hybrid DFT (HSE06) predicts that N at the O position in o-hafnium oxide (Pca21) (charge +2, spin 1/2, on the O site with 3 Hf at a mean 2.10 Å, about C1 symmetry, nucleus: Hf with 7 O at 2.08 to 2.28 Å, 3.08 Å from the atom with the most spin) (remark: the electron may be partly the host's own; the isotropic part lacks core polarization) has a ¹⁷⁷Hf isotropic hyperfine parameter a_iso of 21.6 MHz and a ¹⁷⁷Hf dipolar HFC A_dip (A∥ = A_iso + 2A_dip) of 2.41 MHz. rev-vdW-DF2 gives the band of the Si-H stretch of SiH bonded to three Si (4 modes per cell) at the reacting site before the step Si-H* + MoO2Cl2 → Si-MoO2Cl* + HCl on Si(111), with one H on each top Si atom (1.2 nm² cell) (remark: not checked against measurements) an IR band intensity per simulation cell (electric field along the surface normal) of 61 km/mol. HISS gives a complex of Sn at the In position and a missing O atom in IGZO (InGaZnO4) (P2/m) (with its cations ordered, on the In site with 6 O neighbours at a mean 2.19 Å and the O site with 1 Ga + 3 In neighbours at a mean 2.15 Å, net spin 0 μB at charge +3 and 1 μB at charge +2, in a metastable form at charge +2) (remark: one charge is never the lowest (negative U); the pair isn't bound at some charges; such values missed their lab check) an E_rel (q = +3, from the q = +2 geometry) of 1.36 eV. PBEsol ΔSCF on r2SCAN geometries gives an oxygen divacancy in hafnon (hafnium silicate) (charge 0, atom: O with 1 Si at 1.64 Å and 2 Hf at 2.11 to 2.20 Å, 2.4 Å from the defect) (remark: such values missed their lab check) an O 1s BE shift vs. pristine crystal of 0.13 eV. r2SCAN-D4//ωB97X-D3(BJ) predicts that electron-impact ion-pair formation from gas-phase As(SH)3 yielding As(SH)2⁺ and SH⁻ (remark: not checked against measurements) has a thermodynamic threshold energy at 0 K of 7.57 eV. DFT (PBEsol) predicts that interstitially dissolved O at the [001] symmetric tilt Σ5 (210) boundary in CsCl-type RuAl (one solute atom per 1.19 nm²) (remark: not checked against measurements) has a segregation energy of the most favorable segregation site, with respect to an interstitial site in bulk RuAl (negative for binding) of -0.86 eV. DFT (r2SCAN) predicts that C segregated at the Σ3 (111)[1-10] symmetric tilt grain boundary in fcc Ir (substituting for Ir 3.3 Å from the boundary plane, one solute atom per 0.77 nm²) (remark: this method missed its lab check; the solute relaxes over 1 Å off that site) has a segregation energy relative to an interstitial site in bulk Ir (negative = favorable segregation) of 0.43 eV. DD-r2SCAN gives a Zn interstitial defect in zinc-blende SiGe (an ordered alloy, net spin 0 μB at charge +2 and 1 μB at charge +1) an E(2+/+) - E_VBM of 0.08 eV and an E_CBM - E(2+/+) of 1.01 eV. DFT (PBEsol) gives Ti on Al's site in a stack of amorphous Al2O3 between TiN(001) electrodes with 5.2 more O per nm² (2.2 Å from the electrode's outer plane at interface 1, at a site bonded to 1 N + 5 O, 8.6×10¹³ per cm²) (remark: one site in one model; not checked against measurements) a formation energy at the electrode's Fermi level (against hcp Ti and fcc Al) of -0.87 eV. DFT (r2SCAN) gives wurtzite ZnO co-doped with Na (8.33% of cation sites) and Y (8.33% of cation sites) (stress-free, one quasi-random Zn40Na4Y4O48 cell) (remark: not checked against measurements) a longitudinal bulk acoustic wave velocity along the c axis, open circuit of 5.83 km s⁻¹. r2SCAN ΔSCF gives Li at the Al position in w-aluminum nitride (charge -2, atom: N with 3 Al at 1.81 to 1.82 Å and 1 Li at 2.02 Å, 2.0 Å from the defect) (remark: such values missed their lab check) a N 1s BE shift vs. pristine crystal of -2.14 eV, an initial-state component of the nitrogen 1s XPS chemical shift, referenced to the defect-free host of -2.11 eV and a final-state contribution to the N 1s core-level shift relative to the perfect crystal of -0.03 eV. DFT (r2SCAN) gives shear displacement of 1/2[110] across the (001) slip plane in aluminum arsenide (AlAs) (F-43m) (between atomic planes 1.42 Å apart) (remark: not checked against measurements) a γ_us (normal relaxation only) of 2396 mJ/m², a fraction of the full slip at which the generalized stacking fault energy peaks, relaxed only along the normal of 0.5 and a theoretical shear strength from the maximum slope of the γ-surface slip path, with relaxation only perpendicular to the slip plane of 21.25 GPa. DFT (r2SCAN) gives an O atom (bonded to 2 Ga and 1 Zn; 2.94 Å from the defect) at an O vacancy holding one H (charge +1; as H on metal; the missing O was bonded to 2 Ga and 1 Zn; nearest metals Ga at 1.8 Å, Zn at 2.0 Å, Ga at 2.5 Å, Zn at 3.1 Å and Ga at 3.3 Å) in amorphous Ga-Zn oxide (Ga:Zn = 2:1) (remark: not checked against measurements; a learned potential made the glass; without the cell's charged background, about 0.2 eV higher per unit of positive charge; with the core hole its sign may differ) a ΔE_B(O 1s, initial state) with respect to the pristine-film O average of -0.04 eV and an initial-state oxygen 1s core-electron binding energy minus that of the same atom without the defect of -0.15 eV. harmonic transition-state theory on RPBE//rev-vdW-DF2 predicts that SiHBr* decomposition to SiBr* + H* on the Si termination of C49-TiSi2(021) in the a < c < b cell setting has a log10(k_1/s⁻¹), forward step, T = 200 °C of 10.6, a log10(k_1/s⁻¹), forward step, T = 300 °C of 11.1, a log10(k_1/s⁻¹), forward step, T = 400 °C of 11.4 and a log10(k_rev/s⁻¹) at 300 °C, per site at unit coverages of 6.9. RPBE//rev-vdW-DF2 gives SiCl4* on Co/Si-terminated CoSi2(110) (remark: the same calculation in rev-vdW-DF2 missed its lab check) an energy of adsorption (negative = exothermic) of 0.26 eV and an energy of formation from HCl(g), SiH4(g) and H2(g) of -2.49 eV. ωB97M(2)//PBE0-D3(BJ) gives the gas-phase reaction [GaMe2(SH)]2 → 2 GaMe2(SH) (remark: not checked against measurements) a heat of dissociation at 298 K of 121.1 kJ/mol. r2SCAN+rVV10 predicts that the tetragonal (P42/nmc) phase of ZrO2 doped with Gd on 12.5% of cation sites, with 3.12% of the O sites vacant for charge compensation (clamped to the polar phase's (111) plane at -2% biaxial strain, in its own lowest orientation, one quasi-random Zr28Gd4O62 cell) (remark: the tetragonal cell is distorted, and is tetragonal only on average) has a density ρ of 6.399 g/cm³ and an effective polar phonon frequency ω_eff of 243 cm^-1. r2SCAN + Landauer transport predicts that H at the Σ9 (221)[1-10] symmetric tilt boundary in face-centred cubic Rh (interstitial, 1.15 solute atoms per nm²) (remark: this method missed its lab check on pure metals' clean boundaries; may not be converged) has a Δγ_GB (specific resistance change from the clean GB) of 0.002 fΩ m², an area-normalized resistance of 0.406 fΩ m², an electron reflection coefficient R (mean) of 47.8 % and an area-normalised Landauer conductance, G/A of 1.178 ×10¹⁵ S/m². DD-PBE0 on HSE06 geometries predicts that Ga at the Sn position in rutile tin dioxide (P42/mnm) (charge +1, spin 1, about C2v symmetry, nucleus: Sn with 6 O at 2.05 to 2.09 Å, 4.86 Å from the atom with the most spin, mean of 4 alike) has a spin density integrated over the atom's Voronoi cell of 0.000 electrons. r2SCAN+rVV10 gives monoclinic (P21/c) Hf0.5Zr0.5O2 with Sr on 6.25% of the cation sites and compensating vacancies on 3.12% of the O sites (stress-free, one quasi-random Hf15Zr15Sr2O62 cell) a direction-averaged clamped-strain static permittivity of 18.6, a smallest principal component of the clamped static dielectric tensor of 15.5, an intermediate principal clamped static permittivity ε^S of 19.7 and a highest principal component of the static clamped-strain permittivity of 20.4. r2SCAN-D4/SMD//B3LYP-D4 predicts that OH⁻-induced splitting of Ge(GeH3)(SiH3)(OH)-SiH3 (SiGe model cluster) at its Ge–Si bond under aqueous conditions (3 further explicit waters, etchant at 1 mol/L, associative path) (remark: this method missed its lab check; the change with temperature is unreliable; ωB97M-V's barriers for Ge and SiGe are far above those from measured etch rates) has a log10 of the Eyring rate constant per bond (s⁻¹) at 80 °C and 1 M etchant of -0.8. ωB97M-V//ωB97X-D3(BJ) gives the gas-phase dissociation SbH2Et⁻ → SbH2 + C2H5⁻ (remark: not checked against measurements; the ion is at best metastable) an E_diss at 0 K of 1.75 eV. RPBE-D3//r2SCAN+rVV10 predicts that In(NMe2)3 adsorbed on fluorinated bixbyite In2O3(111), with 10.1 F per nm² (coverage 0.56 per nm², intact) (remark: not checked against measurements; the gap nearly closes, so it's sensitive to the cell and method; one of several forms of this termination; counts from the monomer, though the vapour can be largely dimers; a bond of the surface opens) has an adsorption energy, defined as E(adsorbate/surface) − E(surface) − E(free adsorbate) of -2.81 eV. ωB97M-V//ωB97X-D3(BJ) predicts that gaseous SnH2(NH2)2 (name: diamidodihydridotin) (remark: not checked against measurements) has a vertical ionization energy of 9.14 eV and an adiabatic ionization energy (AIE) of 8.52 eV. DLPNO-CCSD(T)/CBS//B3LYP-D4 plus ωB97M-V/SMD solvation gives HF-mediated hydrolytic cleavage of the Si–Br bond of SiH3-Br in water (3 further explicit waters, etchant at 1 mol/L, an alternative to the lowest path found, associative path) (remark: this method missed its lab check) a Gibbs free energy barrier at 25 °C (largest rise from the reactants or any preceding minimum) of 36.6 kJ/mol. r2SCAN+rVV10 predicts that rs-AlN with 25 cation% Ca and 25 cation% Zr (stress-free, one quasi-random Al24Ca12Zr12N48 cell) has a CN_eff(Al) of 4.6, an average first-shell bond length of Al of 2.016 Å, a CN_eff(Zr) of 5.7, an average first-shell bond length of Zr of 2.206 Å, a CN_eff(Ca) of 5.6 and an average first-shell bond length of Ca of 2.388 Å. r2SCAN-D4//PBE0-D3(BJ) predicts that the gas-phase reaction IrHBr2 → IrBr + HBr (remark: not checked against measurements; the saddle lies below the separated products) has a ΔH‡ (298 K), one step of 173.5 kJ/mol. rev-vdW-DF2 predicts that Ta on Mo's site in free-standing monolayer MoS2 (2H) under 2% biaxial tension (remark: such values missed their lab check) has an E(+/0) - E_VBM of -0.27 eV, a donor ionization energy (+/0) of 1.58 eV, a (+1/0) charge transition level relative to the vacuum level of -6.33 eV, an acceptor ionization energy (0/-) of 0.48 eV, an E_CBM - E(0/-) of 0.83 eV and a (0/-1) charge transition level relative to the vacuum level of -5.58 eV. LAK on r2SCAN geometries gives an In atom (bonded to 5 O; 3.22 Å from the defect) at an O vacancy holding two H (charge +2; as one H on metal and a hydroxyl; the missing O was bonded to 3 In and 1 Zn; nearest metals In at 2.1 Å, In at 2.1 Å, In at 2.6 Å, Zn at 2.7 Å and In at 3.6 Å) in amorphous In-Ga-Zn-O (In:Ga:Zn = 5:1:3) (remark: such values missed their lab check, which had only other elements; a learned potential made the glass; includes a lasting rearrangement of the glass) a ¹¹⁵In quadrupole coupling C_Q (eQV_zz/h) of 338 MHz. ωB97M-V//ωB97X-D3(BJ) predicts that the gas-phase ion-pair formation e⁻ + Cu(NHMe) → Cu⁻ + NHMe⁺ (rearranged) + e⁻ (remark: not checked against measurements) has a thermodynamic threshold energy at 0 K of 7.01 eV. HSE06-D3(BJ)//r2SCAN+rVV10 gives the reaction [C2H5O]* + Hf(NMe2)4 → NMe2* + [C2H5O]Hf(NMe2)3 (Hf(NMe2)4 = tetrakis(dimethylamido)hafnium) at a full inhibitor layer of ethanol (bound by EtOH + OH* → C2H5O* + H2O; 4.5 per nm²), less one molecule per cell, on hydroxylated ZrO2(-111) in the monoclinic phase, with 4.5 bridging OH/nm² (1.33 nm² cell) (remark: not checked against measurements) an energy of the separated products relative to the separated reactants of 1.93 eV. rev-vdW-DF2 gives CH3C(O)2CC(CH)O adsorbed on Ru(10-15) a d(C_ads–Ru_surf), shortest of 2.04 Å, a d(O_ads–Ru_surf), shortest of 2.00 Å, a maximum C–C bond distance in the adsorbate of 1.54 Å and a maximum C-O bond length within the adsorbate of 1.48 Å.